{"formula": "Li₂AgCd", "case": "film, in (100) orientation,, ~11 Å thick ({110} of the parent cubic lattice), outermost Ag replaced by Au", "xc": "DFT (PBEsol)", "WF [eV]": 3.8}
{"formula": "3R-niobium(IV) selenide", "case": "two-dimensional structure, 4L", "xc": "PBE+D3(BJ)", "mean density of states in a window of roughly ±0.2 eV centred on EF [states/eV per atom]": 0.876}
{"formula": "sodium zinc antimonide (NaZnSb)", "case": "film, in (100) orientation,, thickness ~9 Å, Mg replacing the outermost Zn atoms", "xc": "DFT (LDA)", "ionization potential [eV]": 3.7}
{"formula": "HfZrSe2Te2", "sg": "Pm", "case": "sheet, 1 layer", "xc": "DFT (PBEsol)", "remark": "doubtful: the k-mesh, or the interpolation on it, may be too coarse", "mean density of states in a window of roughly ±0.2 eV centred on EF [states/eV per atom]": 0.202}
{"formula": "MgZn₅S₃Te₃", "sg": "Pm, No. 6", "case": "Ga on the Zn site (Ga_Zn) (site 2 of 5), sublattice concentration 1/10", "xc": "DFT (r2SCAN)", "substitution energy [eV]": 1.5}
{"formula": "KSbSe₂", "sg": "P2/c, No. 13", "xc": "HSE06@PBE", "calculated band gap [eV]": 1.8}
{"formula": "CuPt-type InAlP₂ (11-20)", "case": "4.0-Å-thick slab", "xc": "PET-OMAD-S (machine-learned potential)", "γ_surf [J m-2]": 0.7}
{"formula": "skippenite (Bi2Se2Te)", "sg": "R-3m", "case": "Ge substituting for Bi, 1 in 14", "xc": "DFT (r2SCAN)", "remark": "doubtful", "total spin magnetic moment of the cell [μ_B]": 0.251, "maximum local spin moment [μ_B]": 0.036}
{"formula": "CoPt", "sg": "P2/m", "case": "(001) surface, 19.4 Å film", "xc": "DFT (r2SCAN)", "remark": "doubtful: it includes the strain energy of another functional's geometry", "γ_surf [J m-2]": 1.8}
{"formula": "InGaSb₂", "sg": "Cm, No. 8", "xc": "DFT (PBEsol)", "remark": "doubtful", "mean Fermi speed [10⁵ m/s]": 8.696}
{"formula": "VSnSe₄", "sg": "P2/m, No. 10", "case": "two-dimensional structure, 2L", "xc": "DFT (LDA)", "WF [eV]": 5.7}
{"formula": "Cs₂IBr", "sg": "I4/mmm, No. 139", "case": "neutral I on the Br site (I_Br), -0.8% biaxial strain in the (001) plane, 32-atom supercell", "xc": "HSE06@PBE", "calculated widest DOS gap near the Fermi level EF [eV]": 5.184, "calculated occupied-unoccupied gap [eV]": 5.184}
{"formula": "SnPb₂Ge₈Si₃", "sg": "Cm, No. 8", "xc": "DFT (PBE)", "remark": "doubtful", "mean density of states in a window of roughly ±0.4 eV centred on EF [states/eV per atom]": 0.116}
{"formula": "MgZn₅O₆", "sg": "Cm, No. 8", "case": "neutral Zn self-interstitial (Znᵢ), 24-atom cell, chemical potentials of the pure elements", "xc": "DFT (PBE)", "E_form [eV]": 3.6}
{"formula": "AlSb", "case": "(110) film, about 8 Å thick, with Bi for the outermost Sb", "xc": "PBEsol+D3(BJ)", "mean density of states in a window of roughly ±0.2 eV centred on EF [states/eV per atom]": 0.352}
{"formula": "Ti2PdZn", "sg": "P4mm", "xc": "PET-OMat-S (machine-learned potential)", "ΔEf [eV/atom]": -0.4}
{"formula": "CuPt", "sg": "P4/mmm, No. 123", "case": "neutral Cu vacancy (V_Cu) (next to 12 Cu), Pt-rich limit, 24-atom supercell", "xc": "DFT (PBE)", "E_form [eV]": 1.0}
{"formula": "NbWMo", "sg": "P3m1, No. 156", "xc": "DFT (r2SCAN)", "lattice constant a [Å]": 4.526, "lattice constant c [Å]": 2.776}
{"formula": "PtCu3Sn4", "sg": "P2/m", "case": "Zn substituting for Cu (site 3 of 3), 8.33% Zn", "xc": "DFT (PBE)", "mean density of states in a window of roughly ±0.4 eV centred on EF [states/eV per atom]": 0.375}
{"formula": "Pd₃Ni (001)", "sg": "C2/c, No. 15", "case": "4.4-Å-thick slab", "xc": "vdW-DF-cx", "WF [eV]": 5.3}
{"formula": "hafnium titanate (HfTiO₄)", "sg": "I-4m2, No. 119", "case": "neutral Hf vacancy (V_Hf), periodic cell with 30 atoms", "xc": "DFT (r2SCAN)", "average displacement of first-nearest-neighbor atoms away from the defect site [Å]": 0.173, "maximum displacement of a host atom from its unrelaxed position [Å]": 0.433}
{"formula": "BaSrZr₂O₆ (100)", "sg": "I-42m, No. 121", "case": "5.9-Å-thick slab", "xc": "PET-OMAD-S (machine-learned potential)", "γ_surf [J m-2]": 1.0}
{"formula": "CdSiSeTe₂", "sg": "R3m, No. 160", "case": "two-dimensional structure, 1 ML", "xc": "optB88-vdW", "mean density of states in a window of roughly ±0.2 eV centred on EF [states/eV per atom]": 0.417}
{"formula": "Ga₃AlSb₂As₂", "sg": "Pmm2, No. 25", "case": "neutral Ga vacancy (V_Ga) (site 2 of 4), periodic cell with 32 atoms", "xc": "DFT (r2SCAN)", "average displacement of first-nearest-neighbor atoms away from the defect site [Å]": -0.315, "maximum displacement of a host atom from its unrelaxed position [Å]": 0.426}
{"formula": "CaPd5", "sg": "P6/mmm", "case": "Au substituting for Pd (8-fold site), 1 in 30", "xc": "DFT (PBEsol)", "mean density of states in a window of roughly ±0.4 eV centred on EF [states/eV per atom]": 0.805}
{"formula": "Fe5Ni", "sg": "Cmmm", "xc": "EAM (force field)", "remark": "without LO-TO splitting", "highest-frequency Γ mode without LO–TO splitting [1/cm]": 312}
{"formula": "MoReS₄", "sg": "Cm, No. 8", "xc": "optB88-vdW", "atomic volume [Å³/atom]": 18}
{"formula": "ZnMnTe2", "sg": "P312", "xc": "DFT (PBE)", "remark": "not the ground state", "atomic volume [Å³/atom]": 24}
{"formula": "ZrPtSi2", "sg": "Pmn21", "xc": "DFT (PBEsol)", "remark": "doubtful: it includes the strain energy of another functional's geometry", "ΔEf [eV/atom]": -0.8}
{"formula": "Cr₂SbTe (11-20)", "sg": "P-6m2, No. 187", "case": "4.0-Å-thick slab", "xc": "DFT (LDA)", "mean density of states in a window of roughly ±0.2 eV centred on EF [states/eV per atom]": 0.674, "spin polarization near the Fermi level [%]": 9.06, "maximum local spin moment [μ_B]": 3.000}
{"formula": "Ti₈C₅", "sg": "R-3m, No. 166", "case": "neutral C vacancy (V_C) (site 3 of 3), Ti-rich limit, 26-atom supercell", "xc": "DFT (r2SCAN)", "E_form [eV]": 0.0}
{"formula": "Sr₃InN₃", "sg": "P6₃/m, No. 176", "xc": "DFT (PBEsol)", "volumetric mass density [g/cm3]": 4.981, "avg. NN distance rNN [Å]": 2.318, "lattice constant a [Å]": 7.734, "lattice constant c [Å]": 5.402, "average distance between In and its 3 nearest neighbours [Å]": 2.113}